r²SCAN+U predicts that HgMnZrF6 in F-43m, #216 has a calculated band gap Eg of 2.86 eV.

r²SCAN+rVV10 predicts that NaLaSe4 in P4/nbm, #125 has a theoretical density of 5.16 g/cm³, an energy relative to the most stable decomposition products of 14 meV atom⁻¹ and an E_coh of 4.04 eV atom⁻¹.

r²SCAN+rVV10 gives Cu4NiTiSe4 in I-4, #82 a shear modulus of elasticity of 29 GPa and an elastic modulus of 78 GPa.

r²SCAN predicts that U3Ir2Si4 in P-62m, #189 has a max. atomic moment of 2.16 μB, a saturation magnetization of 0.00 T, a Fermi-level spin polarization magnitude of 0.0 % and a ferromagnetic stabilization energy relative to the lowest competing magnetic order of -25 meV per magnetic atom.

r²SCAN+U predicts that Co2Sc3F15 in Pm has a max. atomic moment of 3.15 μB and a ferromagnetic stabilization energy relative to the lowest competing magnetic order of -96 meV per magnetic atom.

HSE predicts that LuOBr in R-3m has a calculated band gap Eg of 5.06 eV.

r²SCAN gives CrN in P-3m1 a max. atomic moment of 2.38 μB, a saturation magnetization of 0.00 T, a Fermi-level spin polarization magnitude of 0.0 % and a ferromagnetic stabilization energy relative to the lowest competing magnetic order of -47 meV per magnetic atom. In the lab, CrN (phase not stated) shows an ordered moment of 2.36 μB (for Cr, 4.2 K, low-temperature distorted phase, neutron diffraction).

GGA-PBE gives NaCr3Se5 in Cm a theoretical density of 5.01 g/cm³, an energy relative to the most stable decomposition products of 72 meV atom⁻¹ and an E_coh of 3.53 eV atom⁻¹.